{"compound": "monoclinic CdZn3Hg2S5Se", "space_group": "Cm", "system": "+3.6% equibiaxial strain in (001), other strain components zero", "method": "r²SCAN", "energy relative to the unstrained cell [meV/atom]": 25.95, "mean in-plane stress, positive in tension [GPa]": 4.648}
{"compound": "rhombohedral NiAu2In4", "space_group": "R-3m", "method": "r²SCAN", "volume [Å³ per atom]": 21.4}
{"compound": "trigonal Ca2SCl2", "space_group": "P-3m1", "method": "rVV10", "remark": "without LO-TO splitting", "highest zone-center phonon [cm⁻¹]": 285}
{"compound": "tetragonal AlN (aluminium nitride)", "space_group": "P42/mnm", "measured": "AlN (phase not stated): band gap = 6.2 eV (298 K, second group's measurement, ±0.1 eV, optical absorption)", "method": "HSE", "calculated band gap [eV]": 5.24}
{"compound": "Cd4SSe2Te", "space_group": "P-4m2", "system": "at 2 GPa", "method": "PBEsol+D3(BJ)-ATM", "volume [Å³ per atom]": 26.9}
{"compound": "tetragonal Pb2CuAuO4", "space_group": "P4/mmm", "system": "constrained to the Ba2CuAuO4 lattice", "method": "GGA-PBEsol", "lowest optical phonon at the zone centre (negative if imaginary) [cm⁻¹]": -82.41}
{"compound": "tetragonal SrAgZnSi2", "space_group": "I-4m2", "method": "LDA", "density of states within about 0.2 eV of the Fermi level [states/eV per atom]": 0.240}
{"compound": "CaLa2Te3", "space_group": "P-3m1", "system": "+3.6% shear strain between [0001] and [1-100]", "method": "AM05", "density of states within about 0.2 eV of the Fermi level [states/eV per atom]": 0.436, "energy relative to the unstrained cell [meV/atom]": 5.877, "shear stress [GPa]": 1.600}
{"compound": "monoclinic Mg2La2Au2Si3Ge", "space_group": "C2", "method": "GGA-PBEsol", "formation energy [eV per atom]": -0.67}
{"compound": "tetragonal VGeW", "space_group": "I4mm", "method": "SevenNet-l3i5 (machine-learned potential)", "remark": "without LO-TO splitting", "highest zone-center phonon [cm⁻¹]": 223}
{"compound": "rhombohedral Ga5PAs3Sb", "space_group": "R3m", "system": "uniaxial [11-20] strain of +0.75%", "method": "PET-OMat-S (machine-learned potential)", "remark": "without LO-TO splitting", "highest zone-center phonon [cm⁻¹]": 336}
{"compound": "orthorhombic Ca2Mg2AsS2Cl", "space_group": "Imm2", "method": "PET-MAD-S 1.6 (machine-learned potential)", "formation energy [eV per atom]": -1.78}